{"compound": "rock salt-type GaN:Zn,Ti (25% Zn, 25% Ti, relative to all cations)", "system": "stress-free, one quasi-random Ga24Zn12Ti12N48 cell", "method": "HSE06 on r2SCAN+rVV10 geometries", "remark": "the same calculation in r2SCAN+rVV10 missed its lab check", "ΔE relative to wurtzite [meV per formula unit]": 505.6}
{"compound": "interstitial O₂ in amorphous InGaZnO_x (In:Ga:Zn = 1:3:6)", "system": "at a site beside a void where it rests at charge 0 as a triplet O2 molecule, with O bonded to Zn at 2.32 Å, and O bonded to no metal, Fermi level at the conduction band minimum, against O2 gas", "method": "DD-PBE0", "remark": "a learned potential made the glass; not checked against measurements, and a related check on crystals missed; without dispersion; one site in one model; includes a lasting rearrangement of the glass", "formation energy of the defect in the -2 charge state [eV]": -1.73}
{"compound": "pair of neutral Co and Pd atoms in vacuum", "system": "lowest electronic state found, relative to the separate atoms", "method": "scalar-relativistic PBE0", "remark": "not checked against measurements", "energy relative to the separated atoms at R = 0.7 Å [eV]": 559.2, "energy relative to the separated atoms at R = 0.8 Å [eV]": 321.8, "energy relative to the separated atoms at R = 0.9 Å [eV]": 193.5, "energy relative to the separated atoms at R = 1 Å [eV]": 119.4, "energy relative to the separated atoms at R = 1.1 Å [eV]": 74.31, "energy relative to the separated atoms at R = 1.2 Å [eV]": 46.08}
{"compound": "methylated amorphous SiO₂ with 2.8 Si-CH₃/nm² and 1.4 OH/nm² (model of SiOCH)", "system": "HfCl4 adsorbed on a full inhibitor layer of butylphosphonic acid (bound by BuPO3H2 + OH* → PC4H10O3* + H2O; 0.7 per nm²), 1.45 nm² cell", "method": "rev-vdW-DF2//r2SCAN+rVV10", "remark": "not checked against measurements; one patch of a glass that a learned potential made; the slab may have a lower form", "E_ads of the molecule (negative = bound) [eV]": -1.43}
{"compound": "gaseous GeH3(tBu)", "system": "name: (tert-butyl)germane", "method": "binary-encounter-Bethe (BEB) theory on Hartree-Fock orbitals with an ωB97M-V threshold", "remark": "not checked against measurements", "total electron ionization cross section at 70 eV [Å²]": 15.1, "total electron ionization cross section at 100 eV [Å²]": 14.5, "total electron ionization cross section at 200 eV [Å²]": 11.2, "total electron ionization cross section at 500 eV [Å²]": 6.45, "total electron ionization cross section at 1000 eV [Å²]": 3.88}
{"compound": "Si(001)-2×1 surface without adsorbates", "system": "band of the rock of SiH2 bonded to C and Si (mixed with the motion of the slab's own bonds; one mode per cell) at the reacting site after the step SiH3CH3(g) → SiH2CH3* + H* (at the two atoms of one dimer (bare Si and bare Si)), 2.4 nm² cell", "method": "rev-vdW-DF2", "remark": "the product may have lower forms", "harmonic vibrational frequency [cm⁻¹]": 435}
{"compound": "interstitial C at the Σ9 (114)[1-10] symmetric tilt grain boundary in bcc W", "system": "one C atom per 0.21 nm² of boundary, pulled along its normal at 0 K with the lateral lattice held, 34-site bicrystal 4.5 Å across at its narrowest with boundaries 13 Å apart", "method": "DFT-r2SCAN", "remark": "not checked against measurements; usually a few % past an instability", "highest normal stress reached in ideal tensile deformation [GPa]": 42.9}
{"compound": "hydrogenated amorphous silicon nitride (a-SiN:H, 20 at.% H, Si₄₄N₆₂H₂₆ supercell)", "system": "reaction Si-H + H2O → Si-OH + H2 of one molecule with one Si-H bond, at one 1.48 Å bond picked for a low transition state, with the attacked Si bonded to 1 H and 3 N, and the leaving H to 1 Si", "method": "rev-vdW-DF2 on r2SCAN+rVV10 geometries", "remark": "the same calculation in r2SCAN+rVV10 missed its lab check on reaction energies; the glass is a bond-switching model", "reaction energy E_rxn (w.r.t. the isolated molecule and bare glass, by-product outgassed, negative if downhill) [eV]": -1.15}
{"compound": "the gas-phase ion-pair formation e⁻ + PH(NH2) → P(NH2)⁺ + H⁻ + e⁻", "method": "ωB97M-V//ωB97X-D3(BJ)", "remark": "not checked against measurements; a structure keeps a stray imaginary mode", "thermodynamic threshold (T = 0 K) [eV]": 9.88}
{"compound": "the reaction C2* → 2 C* on Si-terminated NiSi2(111)", "method": "r2SCAN+rVV10//rev-vdW-DF2", "remark": "not checked against measurements", "Δ_rE for separately adsorbed species [eV]": 2.49}
{"compound": "amorphous In-Ga-Zn-O (In:Ga:Zn = 2:1:2)", "system": "O atom (bonded to 1 In, 1 Ga and 2 Zn; 3.89 Å from the defect) at an O vacancy (charge 0; the missing O was bonded to 2 Ga and 1 Zn; nearest metals Ga at 1.4 Å, Ga at 1.7 Å, Zn at 2.0 Å, Zn at 3.0 Å and In at 3.2 Å)", "method": "HSE06 on r2SCAN geometries", "remark": "such values missed their lab check; a learned potential made the glass", "¹⁷O quadrupolar coupling constant C_Q [MHz]": 3.67}
{"compound": "gas-phase dissociative electron attachment e⁻ + SbMe2(iPr) → SbMe2 + iPr⁻", "method": "r2SCAN-D4//ωB97X-D3(BJ)", "remark": "not checked against measurements", "thermodynamic threshold (T = 0 K) [eV]": 2.40}
{"compound": "wurtzite AlN co-doped with Hf on 8.33% of cation sites and C on 8.33% of anion sites", "system": "stress-free, one quasi-random Al44Hf4C4N44 cell", "method": "r2SCAN+rVV10", "remark": "not checked against measurements", "a lattice parameter [Å]": 3.174, "c-axis length [Å]": 4.944}
{"compound": "anatase (TiO₂)", "system": "Hᵢ center, in the lowest form on its migration path", "method": "DFT-PBEsol", "remark": "a rival form or path lies close; not checked against measurements", "lowest of the three principal elastic dipole components, charge +1, Fermi level pinned to the VBM (positive = lattice dilation) [eV]": 2.1, "middle principal elastic dipole moment at charge +1, Fermi level at VBM (sign convention: positive expands the crystal) [eV]": 3.4, "maximum principal elastic dipole, charge +1, E_F − E_VBM = 0 (positive for expansion) [eV]": 4.2}
{"compound": "θ-Al2O3", "space_group": "C2/m", "system": "vacancy of O next to a vacancy of O, in its lowest form at each charge", "method": "DFT-HSE06", "remark": "the supercell may bias an open shell's anisotropy; its two charges lie on unlike sites or axes; not checked against measurements", "ε(0/-1) − E_VBM at ΔV/V = -1.5% (hydrostatic) [eV]": 6.426, "ε(0/-1) − E_VBM at ΔV/V = +1.5% (hydrostatic) [eV]": 6.328, "ε(0/-1) − E_VBM at -2% biaxial (001) strain [eV]": 6.549, "ε(0/-1) − E_VBM at +2% biaxial (001) strain [eV]": 6.199, "(0/-1) charge transition level above the VBM at -1% strain under uniaxial stress along [100] [eV]": 6.360, "(0/-1) charge transition level above the VBM at +1% strain under uniaxial stress along [100] [eV]": 6.400}
{"compound": "the gas-phase dissociative electron attachment e⁻ + Ti(NMe2)2(OH)2 → Ti(NMe2)2(OH)⁻ + OH", "method": "B2GP-PLYP-D3(BJ)//ωB97X-D3(BJ)", "remark": "not checked against measurements; a ground state's spin is unsure", "thermodynamic threshold (T = 0 K) [eV]": 5.10}